V_O near the a-SiO2/β-Ga2O3(-201) interface, site 1.0 Å deep in the β-Ga2O3 layer from interface 1 by r²SCAN (remark: one site in one model; shallow levels aren't counted) → equilibrium charge state for E_F at E_V of β-Ga2O3 2 e, favoured charge state q at E_F = E_CBM of β-Ga2O3 0.00 e